DFT results

| crystal | space group | system | theory | remark | result |
|---|---|---|---|---|---|
| Rh(111) (clean surface) | - | ordered monolayer of the amine C8H19N (R-NH2 → RNH2*, R = octyl) | optB88-vdW on rev-vdW-DF2 geometries | not checked against measurements; a small difference, which magnifies errors | reaction energy per added molecule (on going from 4.02 to 4.60 per nm², negative if favourable) -1.0 eV; reaction energy per added molecule (on going from 4.60 to 5.36 per nm², negative if favourable) -1.4 eV |
| reaction Al(CH3CH(CH2)CH3)(hfac)* → Al(hfac)* + CH3CH(CH2)CH3* on Al/Cu-terminated θ-CuAl2(101) | - | hfac: hexafluoroacetylacetonate | optB88-vdW//rev-vdW-DF2 | this method puts whole depositions too far uphill | reaction energy (each species adsorbed separately) 0.66 eV |
| H interstitial close to the Si(001)/HfO<sub>2</sub> interface | - | HfO<sub>2</sub> on the lower Si(001) face, interface 2, 7.9 Å into the Si, bonded to 2 Si for q = +1, to 1 Si for q = -1 | TASK | one site in one model; a metastable level in HSE06; the same calculation in HSE06 missed its lab check | transition level above valence band of Si (+1/0) 0.64 eV |
| AlEt3 adsorbed on Ge(100)-(2×1), with one OH and one H on each dimer, and every OH on the same side of the row | - | non-dissociative adsorption, θ = 0.78 nm⁻² | r2SCAN+rVV10 | at best metastable, as a reacted form is lower in r2SCAN+rVV10 | deformation energy of the surface 0.18 eV; deformation energy of the adsorbate 0.36 eV; interaction energy of the deformed adsorbate and surface -2.20 eV; nonlocal dispersion term of the adsorption energy -0.50 eV |
| sapphire (Al<sub>2</sub>O<sub>3</sub>) | - | F<sub>O</sub>-Zr<sub>Al</sub> pair, charge +1, spin 1/2, about C1 symmetry, nucleus: F with 2 Al at 1.79 to 1.98 Å and 1 Zr at 2.12 Å, part of the defect, 2.12 Å from the atom with the most spin | DD-PBE0 on HSE06 geometries | - | isotropic ¹⁹F hyperfine coupling a 143 MHz; axial ¹⁹F hyperfine coupling b (A∥ = a + 2b) 56.5 MHz; net spin on the atom (in its Voronoi cell) 0.075 electrons |
| amorphous In-Ga oxide (In:Ga = 1:2) | - | Ga atom (bonded to 4 O; 2.42 Å from the defect) at interstitial H (charge +1; as a hydroxyl; nearest metals Ga at 2.4 Å, Ga at 2.4 Å, Ga at 3.0 Å, Ga at 3.1 Å and In at 3.4 Å) | HSE06 on r2SCAN geometries | such values missed their lab check; a learned potential made the glass | quadrupole coupling C_Q of ⁷¹Ga 19.9 MHz |
| V_O–N complex near the m-HfO<sub>2</sub>(001)/a-SiO<sub>2</sub> interface | - | z = 0.7 Å into m-HfO<sub>2</sub>, with z = 0 at interface 1 | DFT-HSE06 | one site in one model; the defect moves or rebonds away from this site; this method missed its lab check | isotropic N-14 hyperfine coupling of the atom with the most spin (charge state +4) 39.7 MHz |
| ZrHfO<sub>4</sub> | Pc, No. 7 | Mg<sub>Hf</sub>-W<sub>Hf</sub> pair, atomically ordered alloy, global-minimum geometry for each charge state q | DD-r2SCAN | its two charges lie on unlike sites or axes; not checked against measurements | transition level above valence band (0/-1) 3.72 eV; pressure coefficient of the transition level's height above the valence band (0/-1) 4 meV/GPa; pressure coefficient of the transition level's depth below the conduction band (0/-1) 9 meV/GPa |
| SiI<sub>2</sub>(CH<sub>3</sub>)<sub>2</sub>···AlH(CH<sub>3</sub>)<sub>2</sub> product complex formed by gas-phase ligand exchange between SiHI<sub>2</sub>CH<sub>3</sub> and Al(CH<sub>3</sub>)<sub>3</sub> | - | calculated as a singlet | PW6B95-D3(BJ)//ωB97X-D3(BJ) | not checked against measurements | enthalpy at 298 K relative to the separated reactants -51.8 kJ/mol |
| V_Ge near the SiO<sub>2</sub>/Si<sub>0.75</sub>Ge<sub>0.25</sub>(110) interface with Si<sub>0.75</sub>Ge<sub>0.25</sub> coherently strained to Si | - | d = 2.6 Å from interface 2 into Si<sub>0.75</sub>Ge<sub>0.25</sub>, NN: 4 Si | DFT-HSE06 | one site in one model; one charge is only metastable; this method missed its lab check | transition level above valence band of Si0.75Ge0.25 (-1/-2) 0.92 eV; transition level below conduction band of Si0.75Ge0.25 (-1/-2) -0.02 eV; transition level above valence band of amorphous SiO2 (-1/-2) 4.78 eV; transition level below conduction band of amorphous SiO2 (-1/-2) 2.69 eV |
| aqueous deprotonation reaction [Fe(C<sub>2</sub>H<sub>3</sub>O<sub>2</sub>)(H<sub>2</sub>O)<sub>5</sub>]⁺ → [Fe(C<sub>2</sub>H<sub>3</sub>O<sub>2</sub>)(OH)(H<sub>2</sub>O)<sub>4</sub>] + H⁺ | - | ligand, in any protonation state: acetate | ωB97M-V/C-PCM//B3LYP-D4 with no outer waters and a literature proton hydration energy | the same calculation in ωB97M-V/SMD missed its lab check | pKa at 25 °C 8.9 |
| Ir | Fm-3m, No. 225 | Ar<sub>i</sub>, in a 1 bar argon atmosphere, barring compound formation | PBEsol on rescaled r2SCAN geometries | not checked against measurements; the small cell strains the interstitial, raising its energy | log10 of the solubility in Ar atoms per host atom (100 °C) -217.1; log10 of the solubility in Ar atoms per host atom (400 °C) -123.5; log10 of the solubility in Ar atoms per host atom (800 °C) -80.2 |
| CH<sub>2</sub>OH(ads) on Ru(10-15) at a preadsorbed TMM coverage of 2.2 nm⁻² | - | 1.35 nm² cell, tmm: trimethylenemethane | rev-vdW-DF2 | the layer rearranges into a lower form than its reference; the search may have missed a lower arrangement of the layer | net Bader charge on the adsorbate -0.26 e; work function change on adsorption 0.03 eV; highest harmonic wavenumber of the adsorbate 3382 cm-1 |
| monoclinic HfO<sub>2</sub> | - | Ca<sub>Hf</sub>-Nb<sub>Hf</sub> pair, charge 0, spin 1/2, about C1 symmetry, nucleus: O with 3 Hf at 2.04 to 2.16 Å, 2.61 Å from the atom with the most spin | DFT-HSE06 | this charge is never the stable one | principal ¹⁷O hyperfine value (smallest in size) -0.21 MHz; principal ¹⁷O hyperfine value (middle in size) -0.73 MHz; principal ¹⁷O hyperfine value (largest in size) -46.3 MHz; core-polarization part of the isotropic ¹⁷O hyperfine coupling 12.9 MHz |
| CH2CNCCH2 adsorbed on Co/Si-terminated CoSi2(110) | - | - | RPBE//rev-vdW-DF2 | the same calculation in rev-vdW-DF2 missed its lab check | formation energy (against CH4(g), NH3(g) and H2(g)) 6.25 eV |
| HF-induced splitting of NbO(OH)2-ONbO(OH)2 (Nb2O5 model cluster) at its Nb–O bond under aqueous conditions | - | 3 further explicit waters, etchant at 1 mol/L, a path on which the metal first binds the new group | ωB97M-V/C-PCM//B3LYP-D4 | this method missed its lab check; the metal has fewer neighbors than in many solids, so may react far more easily than its film; the metal may hold too few waters; ωB97M-V's barriers on metals are below measured ones; forms with a further bridge, which can be much lower, were left out | Gibbs energy barrier at 25 °C (largest rise from the reactants or any minimum reached first) 42.6 kJ/mol; log10 of the Eyring rate per bond in s⁻¹ (25 °C, 1 mol/L of etchant) 5.3 |